Task: estimate the r2SCAN+rVV10 result for a Pca2_1 HfO2 (101) slab in vacuum (8 cation layers) (polar axis c, with 2 × (OH⁻ added on the positive face and H⁺ added on the negative face) per 36 Å² cell) (remark: not checked against measurements).
Answer: (d_7,8 − d_bulk)/d_bulk for cation planes numbered from the +P face -6.9 %